First-principles data

Task: estimate the ωB97M-V/C-PCM//B3LYP-D4 result for the reaction Si(OSiH$_{3}$)(OH)$_{2}$-OSiH$_{3}$ + HF + H$_{3}$PO$_{4}$ (aq, Si-O cleavage, SiO$_{2}$ cluster model) (3 more waters included explicitly, 1 mol dm⁻³ etchant with its components already associated, proceeds associatively) (remark: this method missed its lab check).
Answer: ΔG(separated reactants → reactant complex) at 25 °C 31.9 kJ mol⁻¹, ΔG at 25 °C from the separated reactants to the first transition state (Si–F bond formation with hydrogen transfer) 67.4 kJ mol⁻¹, relative free energy ΔG of the adduct IM1 at 25 °C (separated reactants taken as zero) 56.4 kJ mol⁻¹, free energy of intermediate 2 (an adduct) with respect to the isolated reactants at 25 °C 49.6 kJ mol⁻¹, ΔG(separated reactants → Si-O cleavage TS3) at 25 °C 45.8 kJ mol⁻¹ and ΔG of the product complex vs. separated reactants (25 °C) 38.7 kJ mol⁻¹

Task: estimate the ωB97M-V/SMD//B3LYP-D4 result for the aqueous cleavage of the Si-O bond of Si(CH3)3-OSi(OH)3 (a cluster model of a silylated oxide or low-k film) by F⁻ (plus 3 explicit H2O, etchant conc. 1 M, proceeding associatively) (remark: this method missed its lab check).
Answer: ΔG(separated reactants → reactant complex) at 25 °C 17.8 kJ mol⁻¹, Gibbs free energy of the first transition state (Si-F bond formation) relative to the separated reactants at 25 °C 87.5 kJ mol⁻¹, Gibbs free energy change for forming the intermediate adduct from the separated reactants at 25 °C 75.1 kJ mol⁻¹, Gibbs free energy change ΔG on going from the separated reactants to the second TS (Si–O scission) at 25 °C 80.6 kJ mol⁻¹ and ΔG of the product complex vs. separated reactants (25 °C) 54.2 kJ mol⁻¹

Task: estimate the ωB97M-V/C-PCM//B3LYP-D4 result for the aqueous cleavage of the Zn-O bond of Zn(OH)(H2O)2-OZn(OH)(H2O)2 (a cluster model of an oxide of In, Ga, Zn or Sn, such as IGZO or ITO) by acid hydrolysis with H3O⁺ (3 additional explicit water molecules, 1 M etchant, hydrolysis) (remark: this method missed its lab check; a structure keeps a stray imaginary mode; includes the metal's uptake of water; the metal may hold too few waters; forms with a further bridge, which can be much lower, were left out).
Answer: ΔG(separated reactants → reactant complex) at 25 °C -59.3 kJ mol⁻¹

Task: estimate the ωB97M-V/SMD//B3LYP-D4 result for the aqueous cleavage of the Hf-O bond of Hf(OH)3-OTi(OH)3 (a cluster model of doped or mixed HfO2) by F⁻ (3 additional explicit waters, etchant concentration 1 mol/L, via initial coordination of the entering group to the metal) (remark: this method missed its lab check; includes the metal's uptake of water; the metal may hold too few waters; forms with a further bridge, which can be much lower, were left out).
Answer: ΔG(separated reactants → reactant complex) at 25 °C -55.9 kJ mol⁻¹, Gibbs free energy of the first transition state (Hf-F bond formation) relative to the separated reactants at 25 °C -7.4 kJ mol⁻¹, ΔG(INT1) at 25 °C relative to separated reactants (scissile bond intact, incoming non-water ligand coordinated to the metal) -76.6 kJ mol⁻¹, G$_{rel}$ of the 2nd TS (H transfer, 25 °C, reference: reactants at infinite separation) -23.3 kJ mol⁻¹, second-intermediate free energy referenced to the free reactants (bond not yet broken, entering group other than water bonded to the metal, 25 °C) -57.8 kJ mol⁻¹ and ΔG(separated reactants → Hf-O cleavage TS3) at 25 °C -13.2 kJ mol⁻¹

Task: estimate the ωB97M-V/SMD//B3LYP-D4 result for the aqueous cleavage of the B-N bond of B(OH)2-NHB(NH2)2 (a cluster model of boron nitride) by HF2⁻ (3 further explicit waters, etchant at 1 mol/L, associative path) (remark: this method missed its lab check).
Answer: ΔG(separated reactants → reactant complex) at 25 °C 28.0 kJ mol⁻¹, Gibbs free energy of the first transition state (B-F bond formation) relative to the separated reactants at 25 °C 58.6 kJ mol⁻¹, relative free energy ΔG of the adduct IM1 at 25 °C (separated reactants taken as zero) 30.2 kJ mol⁻¹, ΔG(separated reactants → TS2) at 25 °C with 2 H transfers in TS2 55.3 kJ mol⁻¹, free energy of intermediate 2 (an adduct) with respect to the isolated reactants at 25 °C 4.5 kJ mol⁻¹ and ΔG(separated reactants → B-N cleavage TS3) at 25 °C 24.1 kJ mol⁻¹

Q: What does LC-ωPBE-D3(BJ)/SMD//B3LYP-D4 give for the aqueous oxidation of the Si-Si bond of Si(OSiH3)3-SiH3 (a cluster model of silicon under its native oxide) by H2O2 (concerted oxidation with 3 additional explicit waters, etchant concentration 1 mol L⁻¹) (remark: this method missed its lab check)?
A: The ΔG(separated reactants → reactant complex) at 25 °C is 40.3 kJ mol⁻¹, the Gibbs energy of the transition state relative to the separated reactants (2 Si-O bonds form, Si-Si breaks, O-O breaks and 4 H transfers, 25 °C) is 134.7 kJ/mol and the ΔG of the product complex vs. separated reactants (25 °C) is -500.4 kJ mol⁻¹.

Task: estimate the LC-ωPBE-D3(BJ)/SMD//B3LYP-D4 result for Si–O scission (cluster: Si(CH$_{3}$)(OH)$_{2}$-OH, model for: low-k OSG, etchant: aq. HF$_{2}$⁻) (plus 3 explicit H2O, etchant conc. 1 M, proceeding associatively) (remark: this method missed its lab check).
Answer: ΔG(separated reactants → reactant complex) at 25 °C 14.4 kJ mol⁻¹, ΔG at 25 °C from the separated reactants to the first transition state (Si–F bond formation with hydrogen transfer) 70.9 kJ mol⁻¹, relative free energy ΔG of the adduct IM1 at 25 °C (separated reactants taken as zero) 49.7 kJ mol⁻¹, ΔG(separated reactants → TS2) at 25 °C with 2 H transfers in TS2 57.4 kJ mol⁻¹, free energy of intermediate 2 (an adduct) with respect to the isolated reactants at 25 °C 47.1 kJ mol⁻¹ and ΔG(separated reactants → adduct IM3) at 25 °C 45.7 kJ mol⁻¹

Q: What does PBE0-D3(BJ)/SMD//B3LYP-D4 give for the aqueous oxidation of the Si-H bond of SiH(GeH3)2-H (a cluster model of SiGe) by H2O2 (3 further explicit waters, etchant at 1 mol/L, multistep oxidation) (remark: this method missed its lab check)?
A: The ΔG(separated reactants → reactant complex) at 25 °C is 26.7 kJ mol⁻¹, the Gibbs free energy change for forming the intermediate adduct from the separated reactants at 25 °C is 101.1 kJ mol⁻¹, the free energy of the second transition state (formation of the H-O bond with cleavage of the Si-H and O-O bonds) with respect to the isolated reactants at 25 °C is 131.4 kJ mol⁻¹ and the ΔG of the product complex vs. separated reactants (25 °C) is -388.8 kJ mol⁻¹.

Task: estimate the PBE0-D3(BJ)/SMD//B3LYP-D4 result for the aqueous-phase oxidation of the germanium–silicon bond in Ge(SiH$_{3}$)(OH)$_{2}$-SiH$_{3}$ (a model cluster for SiGe) using H$_{2}$O$_{2}$ as the oxidant along with HCl (extra explicit H2O: 3, etchant: 1 M and preassociated, oxidation: multistep) (remark: this method missed its lab check).
Answer: ΔG(separated reactants → reactant complex) at 25 °C -5.6 kJ mol⁻¹, Gibbs energy of the first transition state relative to the separated reactants (Si-O forms, Ge-Si breaks and 2 H transfers, 25 °C) 78.5 kJ/mol, G$_{rel}$ of the intermediate (bond cleaved without replacement, T = 25 °C, isolated reactants as zero) 15.3 kJ mol⁻¹, Gibbs energy of the second transition state relative to the separated reactants (Ge-O forms, O-O breaks and 2 H transfers, 25 °C) 64.9 kJ/mol and ΔG of the product complex vs. separated reactants (25 °C) -432.1 kJ mol⁻¹

Q: What does ωB97M-V/SMD//B3LYP-D4 give for Si-C cleavage by HF$_{2}$⁻(aq) in Si(OH)$_{3}$-C(SiH$_{3}$)$_{3}$ (cluster model for SiC or SiCO) (plus 3 explicit H2O, etchant conc. 1 M, proceeding associatively) (remark: this method missed its lab check)?
A: The ΔG(separated reactants → reactant complex) at 25 °C is 5.1 kJ mol⁻¹, the Gibbs free energy of the first transition state (Si-F bond formation) relative to the separated reactants at 25 °C is 53.7 kJ mol⁻¹, the relative free energy ΔG of the adduct IM1 at 25 °C (separated reactants taken as zero) is 30.4 kJ mol⁻¹, the Gibbs energy of the second transition state relative to the separated reactants (Si-C breaks, 25 °C) is 83.4 kJ/mol, the relative Gibbs energy ΔG of INT2 (bond cleaved, incoming group bound to the central atom, 25 °C, separated reactants as zero) is 59.0 kJ mol⁻¹ and the ΔG of the product complex vs. separated reactants (25 °C) is -76.9 kJ mol⁻¹.

Q: What does ωB97M-V/SMD//B3LYP-D4 give for Si–C bond cleavage by aqueous F⁻ in the low-k organosilicate cluster model Si(OSiH$_{3}$)(OH)$_{2}$-CH$_{3}$ (plus 3 explicit H2O, etchant conc. 1 M, proceeding associatively) (remark: this method missed its lab check)?
A: The ΔG(separated reactants → reactant complex) at 25 °C is 20.1 kJ mol⁻¹, the Gibbs free energy of the first transition state (Si-F bond formation) relative to the separated reactants at 25 °C is 57.0 kJ mol⁻¹, the Gibbs free energy change for forming the intermediate adduct from the separated reactants at 25 °C is 42.3 kJ mol⁻¹, the free energy of the second transition state (Si–C bond breaking and hydrogen transfer) relative to the isolated reactants at 25 °C is 164.2 kJ mol⁻¹ and the ΔG of the product complex vs. separated reactants (25 °C) is -63.4 kJ mol⁻¹.

Q: What does ωB97M-V/C-PCM//B3LYP-D4 give for the silicon nitride wet-etch step in which aqueous HF with acetic acid breaks the Si-N bond of the model cluster Si(NH$_{2}$)$_{3}$-NHSiH$_{3}$ (3 more waters included explicitly, 1 mol dm⁻³ etchant with its components already associated, proceeds associatively) (remark: this method missed its lab check)?
A: The ΔG(separated reactants → reactant complex) at 25 °C is 0.6 kJ mol⁻¹, the Gibbs free energy of the first transition state (Si-F bond formation) relative to the separated reactants at 25 °C is 14.1 kJ mol⁻¹, the relative free energy ΔG of the adduct IM1 at 25 °C (separated reactants taken as zero) is -43.3 kJ mol⁻¹, the G$_{rel}$ of the 2nd TS (H transfer, 25 °C, reference: reactants at infinite separation) is -25.4 kJ mol⁻¹, the free energy of intermediate 2 (an adduct) with respect to the isolated reactants at 25 °C is -33.9 kJ mol⁻¹ and the ΔG(separated reactants → Si-N cleavage TS3) at 25 °C is -12.2 kJ mol⁻¹.